Simulation summary

Q: What does r²SCAN give for ZrAgAu [Imm2]?
A: The interband part of Im ε(ω) at a photon energy of 3 eV is 10 and the interband part of Im ε(ω) at a photon energy of 5 eV is 11.

Q: What does r²SCAN give for BaPdAuSn2 [P4/nmm, No. 129]?
A: The interband part of Im ε(ω) at a photon energy of 0.5 eV is 55, the interband part of Im ε(ω) at a photon energy of 0.75 eV is 34, the interband part of Im ε(ω) at a photon energy of 1 eV is 27, the interband part of Im ε(ω) at a photon energy of 1.25 eV is 23, the interband part of Im ε(ω) at a photon energy of 1.5 eV is 22 and the interband part of Im ε(ω) at a photon energy of 2 eV is 13.

Task: estimate the r²SCAN result for Au6Sn2Ge [C2/m, No. 12].
Answer: interband part of Im ε(ω) at a photon energy of 0.5 eV 103, interband part of Im ε(ω) at a photon energy of 0.75 eV 81, interband part of Im ε(ω) at a photon energy of 1 eV 60, interband part of Im ε(ω) at a photon energy of 1.25 eV 42, interband part of Im ε(ω) at a photon energy of 1.5 eV 31 and interband part of Im ε(ω) at a photon energy of 2 eV 21

Task: estimate the r²SCAN result for Ce3Sn [Pm-3m, No. 221].
Answer: interband part of Im ε(ω) at a photon energy of 3 eV 12 and interband part of Im ε(ω) at a photon energy of 5 eV 7.7

Q: What does r²SCAN give for Zn8Ga [I4/mmm]?
A: The interband part of Im ε(ω) at a photon energy of 3 eV is 13 and the interband part of Im ε(ω) at a photon energy of 5 eV is 1.6.

Task: estimate the r²SCAN result for Ba2AgAu6Bi [C2/m].
Answer: interband part of Im ε(ω) at a photon energy of 0.5 eV 41, interband part of Im ε(ω) at a photon energy of 0.75 eV 29, interband part of Im ε(ω) at a photon energy of 1 eV 25, interband part of Im ε(ω) at a photon energy of 1.25 eV 29, interband part of Im ε(ω) at a photon energy of 1.5 eV 27 and interband part of Im ε(ω) at a photon energy of 2 eV 18

Q: What does r²SCAN give for ScTi2Co2 [I4/mmm]?
A: The interband part of Im ε(ω) at a photon energy of 0.5 eV is 43, the interband part of Im ε(ω) at a photon energy of 0.75 eV is 36, the interband part of Im ε(ω) at a photon energy of 1 eV is 27, the interband part of Im ε(ω) at a photon energy of 1.25 eV is 24, the interband part of Im ε(ω) at a photon energy of 1.5 eV is 24 and the interband part of Im ε(ω) at a photon energy of 2 eV is 22.

Q: What does r²SCAN give for NbV5Mo4 [P4/mmm, No. 123]?
A: The interband part of Im ε(ω) at a photon energy of 0.5 eV is 102, the interband part of Im ε(ω) at a photon energy of 0.75 eV is 44, the interband part of Im ε(ω) at a photon energy of 1 eV is 31, the interband part of Im ε(ω) at a photon energy of 1.25 eV is 28, the interband part of Im ε(ω) at a photon energy of 1.5 eV is 28 and the interband part of Im ε(ω) at a photon energy of 2 eV is 28.